Computed values

amorphous oxide with a metal composition of In:Ga:Zn = 1:1:4, O atom (bonded to 1 In, 1 Ga and 1 Zn; 2.79 Å from the defect) at an O vacancy holding one H (charge +1; as H on metal; the missing O was bonded to 1 Ga and 2 Zn; nearest metals Zn at 1.9 Å, Ga at 1.9 Å, Zn at 2.3 Å, Zn at 3.5 Å and In at 3.6 Å)
functional: LAK on r2SCAN geometries
remark: such values missed their lab check; a learned potential made the glass
¹⁷O C_Q: 4.83 MHz

amorphous InGaZnO4 of low density (4.75 g/cm³), O atom (bonded to 2 In, 1 Ga and 1 Zn; 2.77 Å from the defect) at an O vacancy holding one H (charge +1; as H on metal; the missing O was bonded to 2 In and 1 Zn; nearest metals In at 1.7 Å, In at 2.4 Å, Ga at 3.1 Å, Zn at 3.3 Å and In at 3.6 Å)
functional: HSE06 on r2SCAN geometries
remark: such values missed their lab check; a learned potential made the glass
¹⁷O C_Q: 3.36 MHz

CHCHCHCHCHCH/Mo(110) adsorption system
functional: rev-vdW-DF2
remark: this method missed its lab check
formation energy relative to CH4(g) and H2(g): 3.66 eV

CHC on the (111) surface of rhodium precovered with 4.0 CH3C species per nm², 1.01 nm² surface supercell
functional: optB88-vdW//rev-vdW-DF2
remark: the same calculation in rev-vdW-DF2 missed its lab check on clean surfaces
formation energy relative to CH4(g) and H2(g): 2.71 eV
weakening of adsorption relative to the clean surface (positive if weaker): 0.14 eV

MgO [Fm-3m], C on O's site, charge +3, spin 1/2, about Cs symmetry, nucleus: Mg with 6 O at 1.99 to 2.15 Å and 1 C at 2.40 Å, 2.4 Å from the atom with the most spin
functional: r2SCAN on HSE06 geometries
remark: this charge is never the stable one; the isotropic part lacks core polarization
isotropic part of the ²⁵Mg hyperfine tensor: -1.16 MHz
anisotropic ²⁵Mg hyperfine coupling constant b (A∥ = a + 2b): -0.23 MHz

one Ni atom in Pd(100) (substitutional site, top surface layer)
functional: rev-vdW-DF2
remark: this method missed its lab check on pure metals; magnetic, but relaxed without spin; reference state: magnetic, but relaxed without spin
energy of the impurity at this site relative to the same kind of site 3.9 Å deep (negative means more stable here): 0.19 eV

Co-segregated Cu(111)/wz-AlN(000-1) coincidence interface, N-terminated, one solute atom per 0.72 nm², with AlN strained -2.2% and -2.2% to fit a 13:9 surface-cell match at 13.9° rotation
functional: RPBE
remark: the same calculation in r2SCAN missed its lab check; an idealized interface, with no sites tried inside the AlN; the fracture surfaces are metastable; the conductor would break within itself first
Rice-Wang change in work of separation per solute atom, solute on the Cu fracture surface (negative if embrittling): 0.09 eV

Zn-substituted GaN (P63mc, Ga-site dopant fraction 2.78%, dopant concentration 1.2×10²¹ cm⁻³), neutral dopants on a regular lattice, r2SCAN cell of the dopant-free crystal, SOC off
functional: TASK on r2SCAN geometries
remark: not checked against measurements
theoretical band gap E_g of the undoped host: 2.987 eV